{"compound": "Ag₃Sc₂Se₆Sn", "space_group": "No. 12", "method": "DFT (r2SCAN)", "average Bader charge of Ag [e]": 0.44, "average Bader charge of Sc [e]": 1.80, "average Bader charge of Sn [e]": 1.11, "average Bader charge of Se [e]": -1.01}
{"compound": "LaMgRh₄", "space_group": "No. 216", "method": "DFT (r2SCAN)", "bulk modulus B0 [GPa]": 151}
{"compound": "O₂Te₄V₃", "space_group": "No. 12", "method": "r²SCAN+rVV10", "plasma frequency [eV]": 3.28, "root-mean-square Fermi velocity [×10⁵ m/s]": 4.46, "figure of merit ρ0λ [×10⁻¹⁶ Ω m²]": 33.4, "lowest free-carrier plasma energy [eV]": 0.68, "max. plasma freq. [eV]": 5.54, "ρ0λ along the best axis [×10⁻¹⁶ Ω m²]": 14.3}
{"compound": "Li₆S₆U", "space_group": "No. 166", "method": "DFT (r2SCAN)", "average volume per atom [Å³ per atom]": 22}
{"compound": "AsLiNiO₄", "space_group": "No. 74", "method": "r²SCAN+U shifted to the HSE06 gap", "refractive index na at 589 nm": 1.92, "nb(589 nm)": 1.91, "index of refraction along c at a wavelength of 589 nm": 1.92}
{"compound": "F₆Pb₂RbTl", "space_group": "No. 38", "method": "DFT (r2SCAN)", "convex hull distance ΔE_hull [meV atom⁻¹]": 33, "cohesive energy [eV atom⁻¹]": 3.84, "crystallographic density Dx [g/cm3]": 6.57, "DFT+SOC formation energy [eV atom⁻¹]": -2.376}
{"compound": "Au₂NiZn₂", "space_group": "No. 12", "method": "DFT (r2SCAN)", "Vzz(Ni) [×10²¹ V/m²]": 3.11, "quadrupole asymmetry parameter for nickel": 0.73, "abs(CQ) for Ni [MHz]": 12.2, "Ni NQR frequency ν_NQR (highest line) [MHz]": 6.60, "Vzz(Zn) [×10²¹ V/m²]": -1.85, "quadrupole asymmetry parameter for zinc": 0.41}
{"compound": "S₂SnSr₂Te₂", "space_group": "No. 11", "method": "r²SCAN+rVV10", "centre of gravity of the occupied Te 5p states with respect to the top of the valence band [eV]": -1.98, "electron occupation of the 3p subshell per sulfur atom": 5.0, "centre of gravity of the occupied S 3p states with respect to the top of the valence band [eV]": -2.93}